Calculated properties

## Al(CH3)2(Cp)* ⟶ Al(CH3)2* + (Cp)* on Al/Ru-terminated RuAl (110)
RPBE//rev-vdW-DF2 results
remark: an adsorbate's ring lies on the surface, and has nearly left its metal; further bonds break past the saddle
intrinsic activation energy of the surface step, from the adsorbed reactant: 0.38 eV

## amorphous InGaZnO4, reaction Zn-O + H2 → Zn-H + H-O of one molecule with one Zn-O bond, at one 1.99 Å bond picked for a low product, with the attacked Zn bonded to 4 O, and the leaving O to 1 Ga, 1 Zn and 1 In at angles of 100° and 116° to the bond
r2SCAN on r2SCAN+rVV10 geometries results
remark: barely checked against measurements; a learned potential made the glass; other bonds change too; probably about 0.2 eV too low, to judge by coupled cluster on molecules; the search is unsure in glasses with a metal; reducing the cations instead may be far more favourable; includes a lasting rearrangement of the glass
ΔE‡ (relative to the separated gas molecule and glass): 1.37 eV

## adsorbate-free Rh (111) facet, C atom (in C3NiO3; bonded to O and Ni, and to Rh of the surface; one of 2 alike) of the adsorbed product of the step Ni(CO)4 → Ni(CO)3* + CO*, surface coverage 1.01 nm⁻²
PBEsol ΔSCF on r2SCAN+rVV10 geometries results
remark: its lab check passed, but had no case like this; the product may have lower forms
C 1s core-level binding energy (CLBE, Fermi-level reference, aligned to one measured peak): 285.80 eV

## C substituting for Si at the coincidence interface of Si-terminated CoSi2(111) with bcc Ta(110), one solute atom per 1.22 nm², matched at 5:8 surface cells, rotated by 24.7°, Ta strained by 0.5% and -1.5%
DFT-PBEsol results
remark: the same calculation in r2SCAN missed its lab check; an idealized interface, with no sites tried inside the Ta; the conductor would break within itself first
ΔW_sep per solute atom (Rice-Wang), solute on the CoSi2 fracture surface, negative for embrittlement: 1.05 eV

## ZrO2 (space group P21/c), baddeleyite structure, axes a < b < c, β = 99°, in shear on (110) along [001], other stresses relaxed
DFT-r2SCAN results
strain along the plane normal under 13.1% shear: 0.5 %

## bare β-Si3N4(0001), surface Si atom (bonded to 3 N, and to O of the adsorbate; 0.2 Å below the adsorbate-free surface's top heavy atom; one of 2 alike) beside intact adsorbed dicobalt hexacarbonyl tert-butylacetylene, coverage 0.67 per nm²
r2SCAN on r2SCAN+rVV10 geometries results
remark: the surface is metastable, as it has a lower form; partly dissociated, with a bond stretched by over 18%; at best metastable, as a reacted form is lower; a bond of the surface opens
ground-state Bader charge of Si: 3.09 e
QTAIM charge of Si in the presence of the core hole, including the hole's charge: 3.09 e
highest minus lowest initial-state Si 2p3/2 core-level shift (CLS) among like atoms: 0.13 eV

## excess oxygen atom in a-Ni60Nb40, averaged over cells
r2SCAN on a learned potential's geometries results
remark: a learned potential made the glass; too high, as those sites weren't relaxed in DFT
median energy of its other sites above the most stable: 1.65 eV

## B-O bond breaking by aqueous H3PO4 etchant in a B(OH)2-OSi(OH)3 cluster model of BSG (borosilicate glass), no extra explicit waters, [etchant] = 1 mol/L, by an associative mechanism
DLPNO-CCSD(T)/CBS//B3LYP-D4 plus ωB97M-V/SMD solvation results
remark: this method missed its lab check
Gibbs free energy barrier at 25 °C (largest rise from the reactants or any preceding minimum): 58.9 kJ/mol
common logarithm of the transition-state theory (TST) rate per bond per second in 1 molar etchant at 25 °C: 2.5

## Ni at the Σ13 (320)[001] symmetric tilt grain boundary in fcc Cu, one solute atom per 0.69 nm²
DFT-r2SCAN results
remark: not checked against measurements
E(solute at its most stable site on either fracture surface) − E(solute on a substitutional site in bulk Cu): 0.01 eV

## amorphous InZnO_x (In/Zn = 1/3), O atom (bonded to 2 In and 2 Zn; 3.05 Å from the defect) at an O vacancy (charge +2; the missing O was bonded to 4 Zn; nearest metals Zn at 2.2 Å, Zn at 2.4 Å, Zn at 2.5 Å, Zn at 2.8 Å and Zn at 3.5 Å)
DFT-r2SCAN results
remark: not checked against measurements; a learned potential made the glass; without the cell's charged background, about 0.2 eV higher per unit of positive charge; with the core hole its sign may differ
O 1s binding energy shift in the initial-state approximation, relative to the O mean in the pristine film: 0.09 eV
initial-state O 1s core-level shift (CLS) from the same atom's binding energy in the pristine structure: 0.30 eV

## thermal ALD of tungsten films on W(110) from WO2Cl2, with Al(CH3)3 as the second reactant, doses: 10 Pa for 2 s then 100 Pa for 10 s, with 5 s purges
a mean-field microkinetic model on r2SCAN+rVV10//rev-vdW-DF2 (worse than guessing on published processes) results
remark: this model missed its lab check; saturation is unsure, as dense layers rebuild the surface; no growth of W, with solid C favoured; that may be false, as this functional puts deposition too far uphill
net areal density of W atoms added per cycle at 100 °C: 0.00 atoms/nm²
net areal density of W atoms added per cycle at 200 °C: 0.00 atoms/nm²
net areal density of W atoms added per cycle at 300 °C: 0.00 atoms/nm²

## polar orthorhombic (Pca21) ZrO2 with Ge on 3.12% of the cation sites and Sn on 3.12% of the cation sites, stress-free, one quasi-random Zr30GeSnO64 cell, uniform polarization reversal through the tetragonal structure
HSE06 on r2SCAN+rVV10 geometries results
remark: not checked against measurements
polarization reversal barrier: 23.3 meV per formula unit

## Zr(MeCp)2(CH3) adsorbed on Al-terminated D023-ZrAl3(110)
rev-vdW-DF2 results
remark: some starts fell apart, so it may be short-lived
closest Zr(ads)–Al(surf) contact: 2.94 angstrom
closest C(ads)–Al(surf) contact: 2.20 angstrom
maximum Zr-C bond length within the adsorbate: 2.57 angstrom
intramolecular Zr–H bond length of the adsorbed species: 2.11 angstrom
largest C-C bond length inside the adsorbate: 1.50 angstrom

## gas-phase ligand exchange MoHCp(CO)3 + SiH3N(CH3)2 → Mo(N(CH3)2)Cp(CO)3 + SiH4
ωB97X-D3(BJ) results
length of the reacting Mo–H bond in the first reactant: 1.70 angstrom
Mayer bond order of the reacting Mo-H bond in the first reactant: 0.72
Hirshfeld atomic charge on molybdenum in reactant 1: 0.30 e
length of the reacting Si–N bond in the second reactant: 1.72 angstrom
Mayer bond order of the second reactant's reacting silicon–nitrogen bond: 1.11
silicon partial charge in reactant 2 (Hirshfeld scheme): 0.34 e

## aqueous [Al(C8H4O4)(H2O)4]⁺, octahedral, singlet, ligand bound by 2 carboxyl O; ligand, in any protonation state: phthalate
ωB97M-V/SMD//B3LYP-D4 with no outer waters results
IAO-derived charge on the aluminum atom: 1.50 e
intrinsic atomic orbital charge on the phthalate ligand: -1.37 e
IAO group charge averaged over the water ligands: 0.22 e
IAO partial charge of the most positively charged hydrogen atom: 0.454 e

## bixbyite indium oxide (space group Ia-3), Si–Ti defect pair (Si_In–Ti_In), charge +2, C1 symmetry, local vibrational mode: the highest of 5 found about its light atoms, mainly a stretch of O-Si
DFT-r2SCAN results
normalized kinetic energy distribution (KED) weight in the mode for a neighboring O atom 1.68 Å away from the defect's Si: 0.58
mode kinetic energy fraction on the defect Si: 0.30
normalized kinetic energy distribution (KED) weight in the mode for a neighboring O atom 1.69 Å away from the defect's Si: 0.06
angle of the mode eigenvector to a ⟨111⟩ axis at the defect's silicon atom: 20 degrees